Within DFT (r2SCAN), ScTaSi2O8 (I-4m2) is found to have a bulk/shear modulus ratio of 2.05, a longitudinal sound velocity v_L of 8.49 km s⁻¹, a speed of sound (transverse waves) of 4.61 km s⁻¹, an average sound speed v_avg of 5.15 km s⁻¹, a Debye temperature T_D of 703 K and a minimum phonon thermal conductivity of 2.1 W/m·K.